Mn4GaC2As (space group P-6m2)
functional: DFT (r2SCAN)
density of states N(E) averaged over approximately EF ± 0.2 eV: 0.479 states/eV per atom
spin polarisation near the Fermi level: -18.99 %
maximum local spin moment: 2.604 Bohr magnetons

monoclinic VHfS3Se (space group Pm)
functional: DFT (r2SCAN)
remark: doubtful: it includes the strain energy of another functional's geometry
formation enthalpy: -1.31 eV atom⁻¹

CaLaSe2 (space group P4/mmm), -1.5% biaxial strain in the (001) plane
functional: DFT (r2SCAN)
volume per atom: 26.8 Å^3/atom

tetragonal MnBa2SO6 (space group P4/mmm)
functional: hybrid DFT (HSE06)
remark: not the ground state
density of states N(E) averaged over approximately EF ± 0.2 eV: 0.087 states/eV per atom
spin polarisation near the Fermi level: 28.99 %
maximum local spin moment: 3.592 Bohr magnetons

monoclinic AuPd3Ti4 (space group Pm), fixed Zr4Pd3Au cell
functional: DFT (r2SCAN)
mean NN distance: 2.748 Å
mean bond length between the Ti site and its 7 nearest neighbours: 2.855 Å

tetragonal MnRbCsCl4Br2 (space group I-4m2)
functional: DFT (PBEsol)
total magnetic moment per atom: 0.33 Bohr magnetons per atom

rhombohedral Au4CaP2 (space group R-3m)
functional: PBEsol+D3(BJ)
density of states N(E) averaged over approximately EF ± 0.2 eV: 0.191 states/eV per atom

Sn2Ge5Se7 (space group R-3m), -3% biaxial strain in the (0001) plane
functional: MACE-MPA-0 (machine-learned potential)
strain energy per atom: 9.195 meV/atom
average of the two in-plane principal stresses (tension taken as positive): -2.059 GPa